W₃NbS₇Se [P3m1], -1.5% isotropic strain within the (0001) plane by r2SCAN+D3(BJ) => lattice constant a 3.178 Å, lattice constant c 24.84 Å, density 7.245 g/cm³, mean distance to the nearest neighbour 2.421 Å, shortest distance from S to its first shell of neighbours 2.397 Å, longest distance from S to its first shell of neighbours 2.437 Å
AlAgGeS₄ [I4̄], uniaxially strained by +2% along [001], zero transverse strain by DFT-PBEsol => mean electron mass 0.33 m_e